{"compound": "Ga₅N₂AsSb₂", "space_group": "R3m", "method": "HSE06", "density of states within about 0.2 eV of the Fermi level [states/eV per atom]": 0.121}
{"compound": "YIr₂Sn", "space_group": "I4/mmm", "method": "r2SCAN+rVV10", "density of states within about 0.2 eV of the Fermi level [states/eV per atom]": 0.216, "mean Fermi velocity [10⁵ m/s]": 9.124}
{"compound": "TiPSe", "space_group": "Immm", "method": "HISS+SOC", "density of states within about 0.2 eV of the Fermi level [states/eV per atom]": 0.125}
{"compound": "Y₃C₂", "space_group": "R-3m", "method": "LDA", "density of states within about 0.2 eV of the Fermi level [states/eV per atom]": 0.382}
{"compound": "GeSi5C2", "space_group": "Pmm2", "system": "+3.6% uniaxial strain along [100]", "method": "LDA", "density of states within about 0.2 eV of the Fermi level [states/eV per atom]": 0.102, "energy relative to the unstrained cell [meV/atom]": 9.386, "uniaxial stress, positive in tension [GPa]": 6.266}
{"compound": "La₂CdSi", "space_group": "Fm-3m", "method": "WC", "density of states within about 0.2 eV of the Fermi level [states/eV per atom]": 0.755, "mean Fermi velocity [10⁵ m/s]": 3.374}
{"compound": "LaAgMgIn4", "space_group": "P4/mmm", "method": "WC", "density of states within about 0.2 eV of the Fermi level [states/eV per atom]": 0.442}
{"compound": "VTaAl6", "space_group": "P4/mmm", "method": "MS2", "remark": "doubtful: the average over energy may be far from the value at the Fermi level itself, and can even change the other way", "density of states within about 0.2 eV of the Fermi level [states/eV per atom]": 0.155}
{"compound": "OsGaTl", "space_group": "I4mm", "method": "SCAN", "density of states within about 0.2 eV of the Fermi level [states/eV per atom]": 0.176, "mean Fermi velocity [10⁵ m/s]": 5.005}
{"compound": "Ga₄N₃As", "space_group": "P3m1", "system": "+3% uniaxial deformation along [1-100]", "method": "r2SCAN", "density of states within about 0.2 eV of the Fermi level [states/eV per atom]": 0.072, "energy relative to the unstrained cell [meV/atom]": 6.821, "uniaxial stress, positive in tension [GPa]": 5.543}
{"compound": "Ga₄AlN₂As₃", "space_group": "R3m", "method": "HSE06", "density of states within about 0.2 eV of the Fermi level [states/eV per atom]": 0.073}
{"compound": "BaSrCu3O5", "space_group": "Amm2", "method": "HSE06", "density of states within about 0.2 eV of the Fermi level [states/eV per atom]": 0.263}
{"compound": "Ba₂MgCd₃Ge₄", "space_group": "C222", "system": "biaxially strained by -1% in the (001) plane", "method": "vdW-DF-C09", "remark": "doubtful", "density of states within about 0.2 eV of the Fermi level [states/eV per atom]": 0.299}
{"compound": "Cu", "space_group": "Fm-3m", "system": "+1% uniaxial strain along [110]", "method": "HISS", "density of states within about 0.2 eV of the Fermi level [states/eV per atom]": 0.209, "mean Fermi velocity [10⁵ m/s]": 15.54}
{"compound": "WRu2Ni", "space_group": "P4/mmm", "system": "on the lattice of NbRu2Ni", "method": "LDA", "density of states within about 0.2 eV of the Fermi level [states/eV per atom]": 0.664, "mean Fermi velocity [10⁵ m/s]": 4.206, "largest spin moment on one atom [μB]": 0.000}
{"compound": "TiSnS₃Se", "space_group": "Pm", "system": "under an applied pressure of 4 GPa", "method": "LDA", "density of states within about 0.2 eV of the Fermi level [states/eV per atom]": 0.269}